Simulation summary

Compound & Symmetry & Theory & Remark & Result \\
\hline
HgZn$_{2}$SeTe$_{2}$ & Cm & PET-MAD-S 1.6+D3(BJ) (machine-learned potential) & - & Voigt–Reuss–Hill shear modulus 21.15 GPa; polycrystalline Young's modulus (Hill) 55.56 GPa; Poisson's ratio (Voigt–Reuss–Hill average) 0.314 \\
CdPbHg$_{2}$Zn$_{2}$S$_{6}$ & P1 & PET-OMAD-S+D3(BJ) (machine-learned potential) & - & Voigt–Reuss–Hill shear modulus 22.80 GPa; polycrystalline Young's modulus (Hill) 60.57 GPa; maximum zone-centre phonon frequency ω$_{max}$ of the modelled cell 319.8 1/cm; enthalpy of mixing ΔH$_{mix}$ from the C2 end members CdHgZnS$_{3}$ and PbHgZnS$_{3}$ 2.041 meV per atom; Poisson's ratio (Voigt–Reuss–Hill average) 0.328; longitudinal acoustic velocity (polycrystalline average) 3.506 km/s \\
BaSrLaFeO$_{6}$ & F-43m & MACE-MPA-0 (machine-learned potential) & not the ground state & Voigt–Reuss–Hill shear modulus 41.18 GPa; polycrystalline Young's modulus (Hill) 109.8 GPa; maximum zone-centre phonon frequency ω$_{max}$ of the modelled cell 577.1 1/cm; Poisson's ratio (Voigt–Reuss–Hill average) 0.334; longitudinal acoustic velocity (polycrystalline average) 5.361 km/s; speed of sound (shear waves, polycrystal) 2.679 km/s \\
Ni$_{5}$Ga$_{4}$Al & P4/mmm & MACE-MPA-0 (machine-learned potential) & - & Voigt–Reuss–Hill shear modulus 41.92 GPa; polycrystalline Young's modulus (Hill) 115.5 GPa; elastic stiffness coefficient c$_{11}$ 176.8 GPa; elastic stiffness coefficient c$_{12}$ 150.1 GPa; elastic stiffness coefficient c$_{13}$ 147.1 GPa; elastic stiffness coefficient c$_{33}$ 178.3 GPa \\
CuAuO$_{2}$ & P6$_{3}$/mmc & MACE-MPA-0 (machine-learned potential) & - & Voigt–Reuss–Hill shear modulus 28.18 GPa; polycrystalline Young's modulus (Hill) 78.77 GPa; elastic stiffness coefficient c$_{11}$ 139.1 GPa; elastic stiffness coefficient c$_{12}$ 103.7 GPa; elastic stiffness coefficient c$_{13}$ 105.0 GPa; elastic stiffness coefficient c$_{33}$ 323.6 GPa \\
WMo8 & I4/mmm & EAM (force field) & - & Voigt–Reuss–Hill shear modulus 126.9 GPa; polycrystalline Young's modulus (Hill) 329.9 GPa; elastic stiffness coefficient c$_{11}$ 464.1 GPa; elastic stiffness coefficient c$_{12}$ 179.7 GPa; elastic stiffness coefficient c$_{13}$ 179.7 GPa; elastic stiffness coefficient c$_{33}$ 464.1 GPa \\
Fe$_{2}$RhAu$_{5}$Al$_{4}$ & I4/mmm & MACE-MPA-0 (machine-learned potential) & - & Voigt–Reuss–Hill shear modulus 18.97 GPa; polycrystalline Young's modulus (Hill) 54.48 GPa; maximum zone-centre phonon frequency ω$_{max}$ of the modelled cell 273.8 1/cm; Poisson's ratio (Voigt–Reuss–Hill average) 0.436; longitudinal acoustic velocity (polycrystalline average) 3.761 km/s; speed of sound (shear waves, polycrystal) 1.270 km/s \\
Ag$_{3}$Br$_{2}$Cl$_{3}$ & Cm & PET-OMat-S (machine-learned potential) & - & Voigt–Reuss–Hill shear modulus 6.15 GPa; polycrystalline Young's modulus (Hill) 15.79 GPa; maximum zone-centre phonon frequency ω$_{max}$ of the modelled cell 261.9 1/cm; enthalpy of mixing ΔH$_{mix}$ from the C2/m end members Ag$_{3}$Cl$_{5}$ and Ag$_{3}$Br$_{5}$ 0.505 meV per atom; Poisson's ratio (Voigt–Reuss–Hill average) 0.283; longitudinal acoustic velocity (polycrystalline average) 2.171 km/s \\
CdHg$_{2}$STe$_{2}$ & Imm2 & PET-OMat-S (machine-learned potential) & - & Voigt–Reuss–Hill shear modulus 13.43 GPa; polycrystalline Young's modulus (Hill) 35.95 GPa; Poisson's ratio (Voigt–Reuss–Hill average) 0.339; longitudinal acoustic velocity (polycrystalline average) 2.870 km/s; speed of sound (shear waves, polycrystal) 1.417 km/s; Debye temperature from elastic wave velocities 147.4 K \\
Sc$_{6}$Zn$_{5}$Sn & Cmmm & PET-MAD-S 1.6 (machine-learned potential) & - & Voigt–Reuss–Hill shear modulus 36.95 GPa; polycrystalline Young's modulus (Hill) 94.77 GPa; Poisson's ratio (Voigt–Reuss–Hill average) 0.282; longitudinal acoustic velocity (polycrystalline average) 4.866 km/s; speed of sound (shear waves, polycrystal) 2.679 km/s; Debye temperature from elastic wave velocities 331.8 K \\
AgHg$_{2}$BSe$_{4}$ & I-4 & PET-OMat-S+D3(BJ) (machine-learned potential) & - & Voigt–Reuss–Hill shear modulus 16.10 GPa; polycrystalline Young's modulus (Hill) 44.25 GPa; elastic stiffness coefficient c$_{11}$ 73.67 GPa; elastic stiffness coefficient c$_{12}$ 51.23 GPa; elastic stiffness coefficient c$_{13}$ 51.02 GPa; elastic stiffness coefficient c$_{33}$ 73.48 GPa \\
KNa$_{2}$YBr$_{5}$Cl & P1 & PET-MAD-S 1.6 (machine-learned potential) & - & Voigt–Reuss–Hill shear modulus 6.03 GPa; polycrystalline Young's modulus (Hill) 16.15 GPa; maximum zone-centre phonon frequency ω$_{max}$ of the modelled cell 240.3 1/cm; enthalpy of mixing ΔH$_{mix}$ from the R3 end members KNa$_{2}$YCl$_{6}$ and KNa$_{2}$YBr$_{6}$ -2.100 meV per atom; Poisson's ratio (Voigt–Reuss–Hill average) 0.338; longitudinal acoustic velocity (polycrystalline average) 2.812 km/s \\
MnIn & P4/mmm & HISS & doubtful & Voigt–Reuss–Hill shear modulus 29.67 GPa; polycrystalline Young's modulus (Hill) 76.16 GPa; elastic stiffness coefficient c$_{11}$ 99.39 GPa; elastic stiffness coefficient c$_{12}$ 40.67 GPa; elastic stiffness coefficient c$_{13}$ 35.61 GPa; elastic stiffness coefficient c$_{33}$ 104.6 GPa \\
HfZrSe$_{10}$ & Amm2 & SevenNet-l3i5+D3(BJ) (machine-learned potential) & - & Voigt–Reuss–Hill shear modulus 7.68 GPa; polycrystalline Young's modulus (Hill) 21.07 GPa; maximum zone-centre phonon frequency ω$_{max}$ of the modelled cell 269.3 1/cm; enthalpy of mixing ΔH$_{mix}$ from the Cmcm end members ZrSe$_{5}$ and HfSe$_{5}$ 0.277 meV per atom; Poisson's ratio (Voigt–Reuss–Hill average) 0.371 \\
AlInN$_{2}$ & Cmmm & r²SCAN & - & Voigt–Reuss–Hill shear modulus 70.00 GPa; polycrystalline Young's modulus (Hill) 183.6 GPa; enthalpy of mixing ΔH$_{mix}$ from the P42/mnm end members AlN and InN 46.72 meV per atom; Poisson's ratio (Voigt–Reuss–Hill average) 0.311; Vickers hardness H$_{V}$ from an empirical formula 10.57 GPa; longitudinal acoustic velocity (polycrystalline average) 6.962 km/s \\
HfTaAu & P4/nmm & PET-OMAD-S (machine-learned potential) & - & Voigt–Reuss–Hill shear modulus 57.46 GPa; polycrystalline Young's modulus (Hill) 153.4 GPa; elastic stiffness coefficient c$_{11}$ 193.7 GPa; elastic stiffness coefficient c$_{12}$ 129.3 GPa; elastic stiffness coefficient c$_{13}$ 131.3 GPa; elastic stiffness coefficient c$_{33}$ 228.9 GPa \\
In$_{4}$GaAlN$_{3}$As$_{3}$ & Cm & PET-OMAD-S (machine-learned potential) & - & Voigt–Reuss–Hill shear modulus 28.01 GPa; polycrystalline Young's modulus (Hill) 75.47 GPa; maximum zone-centre phonon frequency ω$_{max}$ of the modelled cell 553.3 1/cm; enthalpy of mixing ΔH$_{mix}$ from the P31m end members Ga$_{5}$AlN$_{3}$As$_{3}$ and In$_{5}$AlN$_{3}$As$_{3}$ -35.54 meV per atom; Poisson's ratio (Voigt–Reuss–Hill average) 0.347; Vickers hardness H$_{V}$ from an empirical formula 4.230 GPa \\
AgCu2AsS4 & Pmn21 & PET-OMat-S (machine-learned potential) & - & Voigt–Reuss–Hill shear modulus 19.07 GPa; polycrystalline Young's modulus (Hill) 52.14 GPa; maximum zone-centre phonon frequency ω$_{max}$ of the modelled cell 337.3 1/cm; Poisson's ratio (Voigt–Reuss–Hill average) 0.367; longitudinal acoustic velocity (polycrystalline average) 4.461 km/s; speed of sound (shear waves, polycrystal) 2.046 km/s \\
SrCa$_{3}$Sc$_{2}$Ag$_{8}$Ge$_{6}$ & Fmm2 & PET-MAD-S 1.6 (machine-learned potential) & - & Voigt–Reuss–Hill shear modulus 25.40 GPa; polycrystalline Young's modulus (Hill) 67.45 GPa; maximum zone-centre phonon frequency ω$_{max}$ of the modelled cell 222.1 1/cm; enthalpy of mixing ΔH$_{mix}$ from the P-4m2 end members Ca$_{2}$ScAg$_{4}$Ge$_{3}$ and Sr$_{2}$ScAg$_{4}$Ge$_{3}$ 2.380 meV per atom; Poisson's ratio (Voigt–Reuss–Hill average) 0.328; longitudinal acoustic velocity (polycrystalline average) 4.008 km/s \\
stannite CZTS & - & MACE-MPA-0 (machine-learned potential) & - & Voigt–Reuss–Hill shear modulus 25.53 GPa; polycrystalline Young's modulus (Hill) 67.91 GPa; elastic stiffness coefficient c$_{11}$ 85.85 GPa; elastic stiffness coefficient c$_{12}$ 59.40 GPa; elastic stiffness coefficient c$_{13}$ 56.34 GPa; elastic stiffness coefficient c$_{33}$ 82.84 GPa \\
Ba$_{2}$AlGa$_{3}$Se$_{8}$ & Pm & PET-MAD-S 1.6 (machine-learned potential) & - & Voigt–Reuss–Hill shear modulus 17.43 GPa; polycrystalline Young's modulus (Hill) 43.75 GPa; maximum zone-centre phonon frequency ω$_{max}$ of the modelled cell 395.2 1/cm; enthalpy of mixing ΔH$_{mix}$ from the Cccm end members BaGa$_{2}$Se$_{4}$ and BaAl$_{2}$Se$_{4}$ 0.505 meV per atom; Poisson's ratio (Voigt–Reuss–Hill average) 0.255; longitudinal acoustic velocity (polycrystalline average) 3.384 km/s \\
Co$_{3}$Pt$_{2}$Al & P4/mmm & EAM (force field) & - & Voigt–Reuss–Hill shear modulus 57.70 GPa; polycrystalline Young's modulus (Hill) 155.5 GPa; elastic stiffness coefficient c$_{11}$ 262.2 GPa; elastic stiffness coefficient c$_{12}$ 103.5 GPa; elastic stiffness coefficient c$_{13}$ 147.3 GPa; elastic stiffness coefficient c$_{33}$ 207.6 GPa \\
Sr$_{4}$SbTe$_{2}$Cl & I4/mmm & SevenNet-0 (machine-learned potential) & - & Voigt–Reuss–Hill shear modulus 14.81 GPa; polycrystalline Young's modulus (Hill) 39.02 GPa; elastic stiffness coefficient c$_{11}$ 75.04 GPa; elastic stiffness coefficient c$_{12}$ 21.08 GPa; elastic stiffness coefficient c$_{13}$ 20.22 GPa; elastic stiffness coefficient c$_{33}$ 52.15 GPa \\
Cu3SbTe4 & I-42m & PET-OMAD-S (machine-learned potential) & - & Voigt–Reuss–Hill shear modulus 17.11 GPa; polycrystalline Young's modulus (Hill) 46.50 GPa; elastic stiffness coefficient c$_{11}$ 71.31 GPa; elastic stiffness coefficient c$_{12}$ 47.57 GPa; elastic stiffness coefficient c$_{13}$ 46.94 GPa; elastic stiffness coefficient c$_{33}$ 68.67 GPa \\